Simulation summary

- rhombohedral ordered CaTe0.25Se0.75 in R3m: r2SCAN+rVV10 lattice thermal conductivity in its best direction at 300 K by the Boltzmann equation in r2SCAN 2.85 W/(m K)
- orthorhombic Bi2GeO5 in Cmc2_1: DFT-r2SCAN lattice thermal conductivity in its best direction at 300 K by the Boltzmann equation in r2SCAN 1.91 W/(m K)
- orthorhombic LiGaTeS in I2_12_12_1: DFT-r2SCAN lattice thermal conductivity in its best direction at 300 K by the Boltzmann equation in r2SCAN 5.87 W/(m K)
- rhombohedral ScAlCO in R-3m, temperature: 300: DFT-r2SCAN lattice thermal conductivity in its best direction at 300 K by the Boltzmann equation in r2SCAN 17.30 W/(m K), mean lattice thermal conductivity with one isotope of each element at 300 K by the Boltzmann equation in r2SCAN 17.14 W/(m K), share of the heat-carrying phonons' scattering that is by four-phonon collisions at 300 K by the Boltzmann equation in r2SCAN 5.5 %, free path beyond which half of the heat is carried at 300 K by the Boltzmann equation in r2SCAN 70.2 nm, lattice thermal conductivity along a at 300 K by the Boltzmann equation in r2SCAN 17.30 W/(m K), lattice thermal conductivity along b at 300 K by the Boltzmann equation in r2SCAN 17.30 W/(m K)
- alpha-Al2O3 in R-3c: r2SCAN+rVV10 lattice thermal conductivity in its best direction at 300 K by the Boltzmann equation in r2SCAN 40.30 W/(m K)
- beta-NaFeO2-type magnesium tin nitride: DFT-r2SCAN lattice thermal conductivity in its best direction at 300 K by the Boltzmann equation in r2SCAN 47.83 W/(m K)
- α-BaCu2Se2: r2SCAN+rVV10 lattice thermal conductivity in its best direction at 300 K by the Boltzmann equation in r2SCAN 1.02 W/(m K)
- MgTe in F-43m, temperature: 300: DFT-r2SCAN lattice thermal conductivity in its best direction at 300 K by the Boltzmann equation in r2SCAN 18.16 W/(m K), mean lattice thermal conductivity with one isotope of each element at 300 K by the Boltzmann equation in r2SCAN 19.26 W/(m K), share of the heat-carrying phonons' scattering that is by four-phonon collisions at 300 K by the Boltzmann equation in r2SCAN 18.6 %, free path beyond which half of the heat is carried at 300 K by the Boltzmann equation in r2SCAN 125.0 nm, lattice thermal conductivity along a at 300 K by the Boltzmann equation in r2SCAN 18.16 W/(m K), lattice thermal conductivity along b at 300 K by the Boltzmann equation in r2SCAN 18.16 W/(m K)
- double perovskite Sr2CaUO6: DFT-r2SCAN lattice thermal conductivity in its best direction at 300 K by the Boltzmann equation in r2SCAN 3.23 W/(m K)
- NaBe4P3 in R-3m, temperature: 300: DFT-r2SCAN lattice thermal conductivity in its best direction at 300 K by the Boltzmann equation in r2SCAN 8.61 W/(m K), mean lattice thermal conductivity with one isotope of each element at 300 K by the Boltzmann equation in r2SCAN 6.74 W/(m K), share of the heat-carrying phonons' scattering that is by four-phonon collisions at 300 K by the Boltzmann equation in r2SCAN 18.7 %, free path beyond which half of the heat is carried at 300 K by the Boltzmann equation in r2SCAN 15.1 nm, lattice thermal conductivity along a at 300 K by the Boltzmann equation in r2SCAN 8.61 W/(m K), lattice thermal conductivity along b at 300 K by the Boltzmann equation in r2SCAN 8.61 W/(m K)
- Zn2SiS4 in I-42m: DFT-r2SCAN lattice thermal conductivity in its best direction at 300 K by the Boltzmann equation in r2SCAN 16.40 W/(m K)
- monoclinic gallium antimonate in P2_1/c: DFT-r2SCAN lattice thermal conductivity in its best direction at 300 K by the Boltzmann equation in r2SCAN 26.01 W/(m K)